First-principles data

Ni(cyclo[CCHCHCHCH]) adsorbed on Ni/Si-terminated NiSi(010) (axes b < a < c) / rev-vdW-DF2 (remark: this method missed its lab check) / E_f [reference phases: Ni(s), CH₄(g), H₂(g)] 4.68 eV
Ni(CH₂CHCH₂)(CH₂CHCH) adsorbed on the Al/Ni-terminated NiAl(110) surface / RPBE//rev-vdW-DF2 (remark: the same calculation in rev-vdW-DF2 missed its lab check) / E_f [reference phases: Ni(s), CH₄(g), H₂(g)] 8.04 eV
O-site N dopant in amorphous InGaZnO (In/Ga/Zn = 3/2/1), replacing O that had bonds to Ga (1.87 Å), Zn (2.04 and 2.09 Å) and In (2.10 Å), n-type limit (E_F at CBM), ½N₂ and ½O₂ reservoirs / DD-PBE0 (remark: a learned potential made the glass; not checked against measurements, and a related check on crystals missed; one site in one model; includes a lasting rearrangement of the glass) / E_form, charge state +1 6.58 eV
self-trapped holes (a peroxide at charge +2) in amorphous InGaZnO4 (cooled at 3 K/ps), on atoms within a few Å of an O site at the top of the valence band, originally bonded to Ga at 1.84 Å, Ga at 1.90 Å, Zn at 1.97 Å, In at 2.22 Å, Fermi level at the conduction band minimum, against the perfect film / HSE06 (relaxed in HSE06) (remark: a learned potential made the glass; not checked against measurements, and a related check on crystals missed; one site in one model) / E_form, charge state +2 3.51 eV